crystal	symmetry	system	theory	remark	result
zinc-blende InP	F-43m	Si on P's site, net spin 1 μB at charge 0 and 0 μB at charge -1	r2SCAN	depends on the cell's size; from an extrapolated curve; such barriers missed their lab check, and real ones can be far lower	classical h⁺ capture barrier (CCD curve crossing, q_initial = -1) 0.02 eV
gas-phase dissociative ionization e⁻ + Hthd → (CH3)3CC(OH)CHCO⁺ + tBu + 2 e⁻	-	parent molecule: 2,2,6,6-tetramethyl-3,5-heptanedione (enol)	B2GP-PLYP-D3(BJ)//ωB97X-D3(BJ)	this method's mean absolute error is over its lab check's limit	thermodynamic threshold energy at 0 K 9.50 eV
the gas-phase dissociative ionization e⁻ + Rh(Me-amd)(CO)2 → Rh(Me-amd)(CO)⁺ + CO + 2 e⁻	-	Me-amd: N,N'-dimethylacetamidinato	PBE0-D3(BJ)//ωB97X-D3(BJ)	not checked against measurements	thermodynamic threshold energy at 0 K 9.08 eV
clean W(110) surface	-	reaction Ru(tmm)(CO)3 → C7H5O3Ru* + H* (by C-H scission; Ru(tmm)(CO)3 = tricarbonyl(trimethylenemethane)ruthenium) at a full inhibitor layer of 3-hexyne (bound by hexyne → C6H9* + ½ H2; 3.4 per nm²), 10 Pa gas pressure, 1.48 nm² cell	transition-state theory on r2SCAN+rVV10	not checked against measurements; the top may be a constrained point on the way into the layer; with estimated vibrations	base-10 logarithm of the Arrhenius A factor for reaction from the adsorbed precursor state in s⁻¹ at 250 °C 10.3; log10 of the rate constant from the adsorbed state in s⁻¹ at 250 °C -17.6
O2 adsorbed on Ge(100)-(2×1), with one Cl on each dimer atom	-	coverage 0.78 per nm², intact	rev-vdW-DF2//r2SCAN+rVV10	not checked against measurements; distant slab atoms move, so it may depend on the cell's size; at best metastable, as a reacted form is lower in r2SCAN+rVV10; a bond of the surface opens	energy of adsorption, negative when adsorption is favorable -0.40 eV
amorphous SiO2 with 4.1 OH per nm²	-	reaction [C2H3O2]* + Mo(CO)6 → [C2H3O2]Mo(CO)5* + CO at a full inhibitor layer of acetic acid (bound by AcOH + OH* → C2H3O2* + H2O; 3.4 per nm²), less one molecule per cell,, 1.45 nm² cell, gas at 10 Pa	transition-state theory on rev-vdW-DF2//r2SCAN+rVV10	not checked against measurements; one patch of a glass that a learned potential made; the slab has a lower form; with estimated vibrations	log10 of the rate constant from the adsorbed state in s⁻¹ at 250 °C -0.1
bare, unpassivated amorphous InGaZnO4	-	surface O atom (bonded to 2 Ga, and to Zn of the adsorbate; 0.3 Å below the adsorbate-free surface's top heavy atom) beside intact adsorbed ZnMe2, coverage 0.86 × 10¹⁴ cm⁻²	r2SCAN ΔSCF on r2SCAN+rVV10 geometries	its lab check passed, but had no case like this; one small patch, and a learned potential made the glass; at best metastable, as a reacted form is lower	BE(O 1s) relative to E_vac of the surface prior to adsorption (single-line experimental calibration) 536.52 eV; O 1s core-level shift with respect to the substrate line 0.49 eV; initial-state part of BE(O 1s) − BE(substrate O 1s) 0.32 eV; relaxation contribution to the O 1s chemical shift with respect to the substrate peak 0.17 eV
atomic Cl adsorbed on fluorinated monoclinic ZrO2(001), with 7.5 bridging F per nm²	-	coverage 0.93 per nm²	r2SCAN+rVV10	-	length of the shortest adsorbate-to-surface Cl-Zr bond 2.58 Å
gas-phase reaction Rh(allyl)(cod) → Rh(cod) + allyl	-	cod: 1,5-cyclooctadiene	PBE0-D3(BJ)	-	shortest Rh-C bond length to the leaving ligand in the reactant 2.144 Å; maximum Rh-C distance to the leaving ligand in the reactant 2.163 Å; sum of Wiberg-Mayer bond orders to the leaving ligand 1.18; atoms-in-molecules (AIM) charge on the leaving ligand in the reactant -0.26 e; electronic dissociation energy with fragments kept at their geometries in the reactant 361 kJ/mol
reconstructed fluorinated monoclinic HfO2(-111) surface bearing F, after replacement of 4.6 O atoms per nm² with 2 F each	-	reaction O(surface) + 2 HF(g) → 2 F(surface) + H2O(g), periodic surface cell, 1.31 nm² in area	r2SCAN+rVV10	not checked against measurements; a rebuilt layer, which a real surface needn't reach	mean differential reaction energy over the range from zero to this coverage -1.36 eV; mean energy change of the reaction on going from 3.1 nm⁻² to this coverage -1.33 eV
gas-phase dissociation C3H8 → iPr + H	-	parent molecule: propane	PBE0-D3(BJ)//ωB97X-D3(BJ)	not checked against measurements	0 K bond dissociation energy 3.96 eV
phosphorus–bismuth neutral-atom pair in isolation	-	energies in the center-of-mass system, classical scattering by the repulsive branch of the lowest state identified	scalar-relativistic Hartree-Fock	not checked against measurements	MTCS at 100 eV 4.60 Å²; MTCS at 300 eV 2.77 Å²; MTCS at 1000 eV 1.47 Å²; MTCS at 3000 eV 0.737 Å²
breakup of adsorbed Al(CH3CH(CH2)CH3)Cl into surface-bound AlCl and CH3CH(CH2)CH3 fragments on the Al/Ir-terminated (110) face of IrAl	-	-	rev-vdW-DF2	-	d_TS(Al-C), breaking bond 2.75 Å; imaginary frequency of the transition state (magnitude, rigid slab) 139 cm^-1; net QTAIM charge on the adsorbate in the transition state 0.54 e; ΔZPE‡ (forward) -0.09 eV
single CH4 molecule on suspended graphene with a one-ring hexavacancy whose 6 edge carbons are substituted by nitrogen	-	-	transition-state theory on RPBE-D3(0) on r2SCAN+rVV10 geometries	not checked against measurements; the molecule can also react with the sheet; rough, by a factor of ten or more; no tunnelling	log10(rate/s⁻¹) for single-pore barrier crossing from the gas (p = 1 bar, T = 25 °C) -19.8; log10(rate/s⁻¹) for single-pore barrier crossing from the gas (p = 1 bar, T = 400 °C) -5.5
N vacancy near the interface of SiO2 on Si3N4	-	6.2 Å inside amorphous Si3N4 from interface 2, site with 3 bonds to Si, E_F set at E_V of amorphous Si3N4, exchange with N2 molecules	HISS	one site in one model; not converged with the cell's size; not checked against measurements	E^f (q = -4) 20.61 eV
pristine NiSi(010) in the Pnma setting with b as the smallest lattice parameter	-	N atom (in C3H10AlN; bonded to 3 C and Al) of reacted AlH3(NMe3) (split into C3H11AlN (on Ni and Si) and H (on Si)), coverage 0.89 × 10¹⁴ cm⁻²	r2SCAN ΔSCF on r2SCAN+rVV10 geometries	not checked against measurements; the thin slab distorts; the surface is metastable, as it has a lower form; other products may be lower	initial-state part of the N 1s shift (relative to N bonded to 3 C and Al in gaseous AlH3(NMe3), after adding the adsorbate-free surface's work function) 1.44 eV